{"formula": "C2 adsorbed on Al/Co-terminated CoAl(110)", "xc": "RPBE//rev-vdW-DF2", "remark": "the same calculation in rev-vdW-DF2 missed its lab check; the program warned about an electronic state", "formation energy (against CH4(g) and H2(g)) [eV]": 4.10}
{"formula": "Al(C₂H₅)Br(ads) on Al₃Ta(110) with Al termination", "xc": "rev-vdW-DF2", "remark": "this method missed its lab check", "formation energy (against Al(s), HBr(g), CH4(g) and H2(g)) [eV]": -0.79}
{"formula": "atomic Al adsorbed on Rh(111) precovered with 9.9 AlCl per nm²", "case": "1.01 nm² cell", "xc": "RPBE//rev-vdW-DF2", "remark": "the same calculation in rev-vdW-DF2 missed its lab check on clean surfaces; the layer rearranges into a higher form than its reference, and a lower one may exist", "formation energy (against Al(s)) [eV]": -0.42, "change in adsorption energy from the clean surface (positive if weaker) [eV]": 0.33}
{"formula": "SiH₂ adsorbate on a Mo/Si-terminated (110) slab of tetragonal MoSi₂", "xc": "r²SCAN+rVV10//rev-vdW-DF2", "remark": "the same calculation in rev-vdW-DF2 missed its lab check", "formation energy (against SiH4(g) and H2(g)) [eV]": -1.15}
{"formula": "OSiO(ads) on NiSi₂(111) with Si termination", "xc": "r²SCAN+rVV10//rev-vdW-DF2", "remark": "the same calculation in rev-vdW-DF2 missed its lab check", "formation energy (against H2O(g), SiH4(g) and H2(g)) [eV]": -2.90}
{"formula": "interstitial O₂ in amorphous InGaZnO_x (In:Ga:Zn = 2:1:1)", "case": "at a site beside a void where it rests at charge 0 as a triplet O2 molecule, with O bonded to In at 2.54 Å, In at 2.57 Å, and O bonded to no metal, Fermi level at the conduction band minimum, against O2 gas", "xc": "r2SCAN", "remark": "a learned potential made the glass; not checked against measurements, and a related check on crystals missed; without dispersion; one site in one model", "formation energy (charge 0) [eV]": 1.29, "formation energy (charge -1) [eV]": 0.49}
{"formula": "N* on Co(0001)", "xc": "optB88-vdW//rev-vdW-DF2", "remark": "the same calculation in rev-vdW-DF2 missed its lab check", "formation energy (against NH3(g) and H2(g)) [eV]": 0.24}
{"formula": "CH₃C* on γ-TiAl(110) with Al termination", "xc": "rev-vdW-DF2", "remark": "this method missed its lab check", "formation energy (against CH4(g) and H2(g)) [eV]": 1.45}
{"formula": "substitutional chlorine impurity (Cl_O) in amorphous In-Ga-Zn-O of composition In:Ga:Zn = 10:1:1", "case": "O site, original bond lengths 1.86 Å (Ga) and 2.18, 2.24, 2.28 Å (In), Fermi energy at the CBM, relative to ½Cl₂ and ½O₂", "xc": "HISS", "remark": "a learned potential made the glass; not checked against measurements; one site in one model; the ion has left its site, so it's more like an interstitial near a neutral vacancy; includes a lasting rearrangement of the glass", "formation energy (charge -1) [eV]": 2.47}
{"formula": "hafnium(III) nitride (HfN)", "sg": "Fm3̄m", "case": "neutral N vacancy (V_{N}), chemical potentials bounded by the elemental phases or spontaneous vacancy formation, competing compounds not considered", "xc": "optB86b-vdW on r²SCAN geometries", "remark": "not checked against measurements", "formation energy (Hf-rich) [eV]": 0.00, "formation energy (N-rich) [eV]": 1.66}
{"formula": "O interstitial near the amorphous Al₂O₃/amorphous InGa₃Zn₂O₈ interface", "case": "1.2 Å into the amorphous Al2O3 from interface 2, bonded to 1 Ga + 1 O + 1 Zn at charge +2, bonded to 2 Al + 1 Zn at charge -2, Fermi level at the VBM of amorphous InGa3Zn2O8, against O2 molecules", "xc": "HSE06", "remark": "one site in one model; not converged with the cell's size; not checked against measurements", "formation energy (charge 0) [eV]": 0.60}
{"formula": "N on O's site in amorphous In-Ga oxide (In:Ga = 1:2)", "case": "at an O site originally bonded to Ga at 1.84 Å, In at 2.11 Å, In at 2.19 Å, Fermi level at the conduction band minimum, against ½N2 and ½O2", "xc": "HISS", "remark": "a learned potential made the glass; not checked against measurements, and a related check on crystals missed; one site in one model; includes a lasting rearrangement of the glass", "formation energy (charge +1) [eV]": 5.91}